At the HSE06 on r2SCAN geometries level, substitutional As on the Si site at the Lomer dislocation core in cubic Si [Fd-3m, cubic] (Burgers vector 1/2⟨110⟩, line along ⟨110⟩, glide plane (001), core structure: 5/7 ring, one defect per 15.4 Å of line) (remark: the same calculation in r2SCAN missed its lab check; the crystal between the cell's cores is strongly sheared) shows a binding energy to the dislocation (positive if they attract, Fermi level 0.23 eV above the valence band) of 0.33 eV and a binding energy to the dislocation (positive if they attract, Fermi level 0.93 eV above the valence band) of 0.33 eV.